Calculations on the conversion of [Hf(C₂H₃O₂)(OH)₅]²⁻ and C₂H₄O₂ to [Hf(C₂H₃O₂)₂(OH)₄]²⁻ and H₂O in the aqueous phase (ligand, in any protonation state: acetate) with ωB97M-V/SMD//B3LYP-D4 with no outer waters (remark: not checked against measurements, and ωB97M-V/SMD's mean absolute error on binding constants is 9.3 log units) yield a log10 of the equilibrium constant at 25 °C of 5.3 and a standard Gibbs energy of reaction at 25 °C of -30.2 kJ/mol.
Calculations on solid Li(C17H35N4) (C17H35N4 has SMILES CCN(CC)CCN=C(C)C=C(C)[N-]CCN(CC)CC) (molecular crystal, space group P-1, 4 formula units per primitive cell) with r²SCAN+rVV10//rev-vdW-DF2 (remark: the same calculation in rev-vdW-DF2 missed its lab check on differences between like compounds) yield a static sublimation energy (no vibrations) of 139.8 kJ/mol and a sublimation enthalpy at 298 K (estimated as the static energy minus 2RT) of 134.9 kJ/mol.
With HISS, we obtain for the Pd_Cd defect in CdTe (total spin moment of 3 μB in the +1 charge state and 2 μB in the 0 charge state) (remark: such values missed their lab check) an emission width at 0 K (electron capture at charge +1) of 0.12 eV.
Calculations on the nitrogen-vacancy–fluorine complex near the interface of Si₃N₄-capped polar GaN (1.4 Å inside GaN from interface 1, Si₃N₄/GaN on the (0001) Ga face) with HISS (remark: one site in one model; shallow levels aren't counted) yield a stable charge with the Fermi level at the VBM of GaN of 2 e and a stable charge with the Fermi level at the CBM of GaN of 0.00 e.